Simulation summary

LiBa2ReN4 in P21/m, no. 11, (100) surface plane, terminated by 2 N over Ba, from the bulk band edges / DFT-r2SCAN / IP: 4.49 eV
LaScTeO6 in P-31c, no. 163, (10-10) surface plane, terminated by Sc (out of ScTe) over 2 O, 2 O, Te (out of ScTe) and 2 O, from the bulk band edges / DFT-HSE06 / IP: 6.89 eV
TiPo in P63/mmc, no. 194, (0001) surface plane, terminated by a half layer of Po over Ti / DFT-r2SCAN / azimuthally averaged tensile surface stress: -0.2 N/m
ordered Sn0.25Ge0.5Si0.25 in I-42d, no. 122, (101) surface plane, terminated by Ge over Sn, from the bulk band edges / DFT-HSE06 / IP: 4.51 eV
CH3NH3AsO2·H2O in P21, no. 4, (001) surface plane, terminated by H (out of 3 H) over O, from the bulk band edges / r2SCAN+rVV10 / electron affinity χ: 1.21 eV
Sr2Zr7O16 in R-3, no. 148, self-trapped hole (STH) / DFT-r2SCAN / E_ST: 0.61 eV / trap level above the valence band edge: 1.77 eV / distortion energy E_dist: 1.16 eV / migration barrier: 0.38 eV
Al11O15N in P1, no. 1, neutral vacant Al site (Va_Al), under Al-rich growth conditions, 1a site at x = 0.76, y = 0.75, z = 0.74 / DFT-r2SCAN / E_f: 9.05 eV
Ca5Al2Sb6 in Pbam, no. 55, vacant Al site (Va_Al), growth conditions most conducive to defect formation / r2SCAN+rVV10 with HSE06 band edges / formation energy for E_F in the middle of the band gap: 0.82 eV
BaGeOF4 in Pbcm, no. 57, vacant F site (Va_F), lattice site 8e (0.32, 0.58, 0.52), growth environment where the defect forms most readily / r2SCAN with HSE06 band edges (remark: further charges may be stable) / formation energy for E_F in the middle of the band gap: 0.65 eV
Cu3N in Pm-3m, (100) surface, ending in half a plane of Cu over Cu2N / DFT-r2SCAN / out-of-plane displacement of outer copper atoms (positive away from the slab centre): -0.04 angstrom
HgCd2SeS2 in Cmc21, no. 36, vacant Se site (Va_Se), growth conditions most conducive to defect formation / r2SCAN+rVV10 with HSE06 band edges (remark: further charges may be stable) / E_form at the VBM (q = +2): -0.08 eV / E_form at the VBM (q = 0): 1.35 eV
La3ZnAlS7 in P63, no. 173, Zr at the La position (Zr_La) / r2SCAN with HSE06 band edges (remark: further charges may be stable) / (+/0) defect level above the top of the valence band: 2.30 eV / (+/0) defect level below the bottom of the conduction band: 1.02 eV
ZrAuGa in P-6m2, (0001) surface, ending in Au over Ga / DFT-r2SCAN / electron work function: 4.94 eV
DyCu4Au in F-43m, no. 216, (100) surface plane, terminated by Dy over 2 Cu / DFT-r2SCAN / electron work function: 2.76 eV
ordered AgIn0.5Ga0.5Te2 in I-4, no. 82, Ga-on-In antisite (Ga_In), growth conditions most conducive to defect formation / r2SCAN+rVV10 with HSE06 band edges / formation energy for E_F in the middle of the band gap: 0.04 eV
Ho2Si4CN6 in P21/c, no. 14, C-on-N antisite (C_N), 4e Wyckoff site, (x, y, z) = (0.46, 0.71, 0.99) / r2SCAN with HSE06 band edges / ZPL (e⁻ capture at q = 0): 2.80 eV / Franck–Condon shift for electron capture at charge 0: 0.79 eV / average vibrational quantum for electron capture by a centre of charge 0: 68 meV / classical activation energy for non-radiative electron capture by a centre of charge 0: 1.29 eV / emission maximum assuming radiative electron capture by a center of charge 0: 2.01 eV / luminescence band width at 300 K for capture of an electron by the defect with charge 0: 0.59 eV